First-principles data

| formula | symmetry | system | functional | remark | result | lab value |
|---|---|---|---|---|---|---|
| Sn₄Pb₂S₃Te₃ | P2/m | - | r²SCAN | - | theoretical density 6.293 g/cc; nearest-neighbor distance averaged over all atoms 2.894 Å; length of lattice vector a 7.671 Å; b lattice parameter 4.334 Å; c lattice constant 10.86 Å; β (conventional cell) 90.32 degrees | - |
| Li2AgAuSb4 | P1 | - | GGA-PBEsol | - | theoretical density 7.287 g/cc; nearest-neighbor distance averaged over all atoms 2.749 Å; length of lattice vector a 5.767 Å; b lattice parameter 6.101 Å; c lattice constant 6.157 Å; mean distance between the Sb site and its first-shell neighbors 2.908 Å | - |
| CrTiBr₅ | Immm | - | r²SCAN | - | theoretical density 3.924 g/cc; nearest-neighbor distance averaged over all atoms 2.522 Å; length of lattice vector a 4.964 Å; b lattice parameter 8.390 Å; c lattice constant 10.15 Å; mean distance between the Br site and its first-shell neighbors 2.530 Å | - |
| Mo₄Pd₄AgAu₃ | C2 | - | GGA-PBEsol | - | theoretical density 13.67 g/cc; nearest-neighbor distance averaged over all atoms 2.717 Å; length of lattice vector a 9.140 Å; b lattice parameter 8.236 Å; c lattice constant 4.908 Å; β (conventional cell) 97.25 degrees | - |
| Sn₂Se₃ | R-3m | - | rVV10 | - | theoretical density 5.636 g/cc; nearest-neighbor distance averaged over all atoms 2.789 Å; length of lattice vector a 4.004 Å; c lattice constant 60.39 Å; mean distance between the Se site and its first-shell neighbors 2.984 Å | - |
| Al | R-3m | at 5 GPa | r²SCAN | - | theoretical density 2.950 g/cc; nearest-neighbor distance averaged over all atoms 2.768 Å; closest interatomic contact involving aluminum 2.768 Å | Al (Fm-3m) at ambient pressure: density = 2.699 g/cm³ (nominal density) |
| LiHgPS₄ | I-4 | - | HSE | - | theoretical density 3.665 g/cc; nearest-neighbor distance averaged over all atoms 2.171 Å; length of lattice vector a 5.948 Å; c lattice constant 9.393 Å; ⟨d⟩ from the Li site to its 4 NNs 2.444 Å | - |
| LiTiPO | Pmma | - | r²SCAN | - | theoretical density 2.892 g/cc; nearest-neighbor distance averaged over all atoms 2.086 Å; length of lattice vector a 5.699 Å; b lattice parameter 3.336 Å; c lattice constant 6.148 Å; ⟨d⟩ from the Ti site to its 2 NNs 1.931 Å | - |
| V₂Co₃ | Cmcm | - | r²SCAN | - | theoretical density 8.245 g/cc; nearest-neighbor distance averaged over all atoms 2.343 Å; length of lattice vector a 12.82 Å; b lattice parameter 4.288 Å; c lattice constant 4.084 Å; ⟨d⟩ from the Co site to its 12 NNs 2.510 Å | - |
| Pd₄In₃Sn₃ | P-1 | - | r²SCAN | - | theoretical density 9.127 g/cc; nearest-neighbor distance averaged over all atoms 2.748 Å; length of lattice vector a 5.622 Å; b lattice parameter 7.970 Å; c lattice constant 9.145 Å | - |
| TeO2 | P42/mbc | - | HSE06+D3 | - | theoretical density 5.460 g/cc; nearest-neighbor distance averaged over all atoms 1.861 Å; length of lattice vector a 8.532 Å; c lattice constant 5.334 Å; ⟨d⟩ from the Te site to its 3 NNs 1.893 Å | TeO2 (paratellurite, P41212): density = 5.99 g/cm³ (298 K) |
| BaMgO₂ | P4/mmm | - | r²SCAN | - | theoretical density 4.809 g/cc; nearest-neighbor distance averaged over all atoms 2.537 Å; length of lattice vector a 3.630 Å; c lattice constant 5.074 Å; ⟨d⟩ from the Mg site to its 6 NNs 2.557 Å | - |
| Ba₂Mn₂O₅ | P4/mmm | - | r²SCAN | not the ground state | theoretical density 6.083 g/cc; nearest-neighbor distance averaged over all atoms 2.142 Å; length of lattice vector a 3.934 Å; c lattice constant 8.193 Å; ⟨d⟩ from the Mn site to its 5 NNs 1.976 Å | - |
| C₃H₅Sb₃O₈ | Cmc2₁ | - | rVV10 | - | theoretical density 4.146 g/cc; nearest-neighbor distance averaged over all atoms 1.540 Å; length of lattice vector a 16.88 Å; b lattice parameter 8.745 Å; ⟨d⟩ from the Sb site to its 2 NNs 2.010 Å | - |
| Sn₂H₂Cl₄ | P2₁/c | - | r2SCAN+D3(BJ) | - | theoretical density 3.135 g/cc; nearest-neighbor distance averaged over all atoms 2.021 Å; length of lattice vector a 7.565 Å; b lattice parameter 6.225 Å; c lattice constant 8.957 Å; β (conventional cell) 106.7 degrees | - |
| BaYLiTe₃ | Cmcm | - | GGA-PBEsol | - | theoretical density 5.501 g/cc; nearest-neighbor distance averaged over all atoms 2.888 Å; length of lattice vector a 4.485 Å; b lattice parameter 14.69 Å; c lattice constant 11.29 Å; ⟨d⟩ from the Li site to its 4 NNs 2.718 Å | - |
| RbCoBiCl₆ | P312 | AFM, alternating (10-11) planes | r²SCAN | - | theoretical density 3.315 g/cc; nearest-neighbor distance averaged over all atoms 2.578 Å | - |
| HgMgSe₂ | Cmc2₁ | - | GGA-PBEsol | - | theoretical density 5.947 g/cc; nearest-neighbor distance averaged over all atoms 2.570 Å; length of lattice vector a 4.160 Å; b lattice parameter 16.24 Å; c lattice constant 6.330 Å; ⟨d⟩ from the Hg site to its 5 NNs 2.998 Å | - |
| Ag₂I₄BrCl | Pm | - | r²SCAN | - | theoretical density 4.843 g/cc; nearest-neighbor distance averaged over all atoms 2.701 Å; length of lattice vector a 4.366 Å; b lattice parameter 12.67 Å; c lattice constant 5.349 Å; β (conventional cell) 103.7 degrees | - |
| AgCu3Al6 | P3m1 | - | r²SCAN | - | theoretical density 4.996 g/cc; nearest-neighbor distance averaged over all atoms 2.477 Å; length of lattice vector a 4.156 Å; c lattice constant 10.23 Å; ⟨d⟩ from the Ag site to its 11 NNs 2.722 Å | - |
| HfMo₆P₄ | P-6m2 | - | r²SCAN | - | theoretical density 8.994 g/cc; nearest-neighbor distance averaged over all atoms 2.491 Å; length of lattice vector a 7.584 Å; c lattice constant 3.255 Å; mean distance between the Mo site and its first-shell neighbors 2.653 Å | - |
| Hf₃S₃Se₂Te | P3m1 | - | r2SCAN+D3(BJ) | - | theoretical density 6.929 g/cc; nearest-neighbor distance averaged over all atoms 2.614 Å; length of lattice vector a 3.707 Å; c lattice constant 18.46 Å; ⟨d⟩ from the Hf site to its 6 NNs 2.634 Å | - |
| InGa₃N₃As | R3m | - | r²SCAN | - | theoretical density 6.072 g/cc; nearest-neighbor distance averaged over all atoms 2.040 Å; length of lattice vector a 3.146 Å; c lattice constant 42.21 Å; ⟨d⟩ from the N site to its 4 NNs 1.962 Å | - |
| VReFe₄ | F-43m | - | r²SCAN | - | theoretical density 10.23 g/cc; nearest-neighbor distance averaged over all atoms 2.498 Å; length of lattice vector a 6.688 Å; ⟨d⟩ from the Re site to its 16 NNs 2.804 Å | - |
| Zn₄NiAuGa₂ | P4/mmm | - | r²SCAN | - | theoretical density 9.143 g/cc; nearest-neighbor distance averaged over all atoms 2.526 Å; length of lattice vector a 4.820 Å; c lattice constant 5.133 Å; ⟨d⟩ from the Au site to its 10 NNs 2.713 Å | - |
| Pt₈SbP₂ | C2/m | - | r²SCAN | - | theoretical density 16.32 g/cc; nearest-neighbor distance averaged over all atoms 2.386 Å; length of lattice vector a 7.463 Å; b lattice parameter 13.56 Å; c lattice constant 3.647 Å; β (conventional cell) 105.9 degrees | - |
| La₂CuAu₃Pb₄ | P-4m2 | - | r²SCAN | - | theoretical density 11.33 g/cc; nearest-neighbor distance averaged over all atoms 2.913 Å; length of lattice vector a 4.703 Å; c lattice constant 11.66 Å; mean distance between the Pb site and its first-shell neighbors 2.813 Å | - |
| MgHg₃Se₄ | C2/m | - | HSE | - | theoretical density 7.913 g/cc; nearest-neighbor distance averaged over all atoms 2.607 Å; length of lattice vector a 13.91 Å; b lattice parameter 4.072 Å; c lattice constant 7.078 Å; β (conventional cell) 99.69 degrees | - |
| VNbO₄ | Cmmm | - | r²SCAN | - | theoretical density 5.214 g/cc; nearest-neighbor distance averaged over all atoms 1.987 Å; length of lattice vector a 6.569 Å; b lattice parameter 6.677 Å; c lattice constant 3.018 Å; closest interatomic contact involving vanadium 1.995 Å | - |
| Sr3Al2Cd4 | C2/m | - | GGA-PBEsol | doubtful | theoretical density 5.219 g/cc; β (conventional cell) 111.8 degrees | - |
| ScAu₄Sn | F-43m | - | r²SCAN | - | theoretical density 13.23 g/cc; nearest-neighbor distance averaged over all atoms 2.918 Å; length of lattice vector a 7.817 Å; ⟨d⟩ from the Au site to its 6 NNs 2.764 Å | - |
| Sc₂TaMn₃ | P4/mmm | - | GGA-PBEsol | - | theoretical density 8.003 g/cc; nearest-neighbor distance averaged over all atoms 2.671 Å; length of lattice vector a 3.071 Å; c lattice constant 9.588 Å; ⟨d⟩ from the Sc site to its 14 NNs 2.912 Å | - |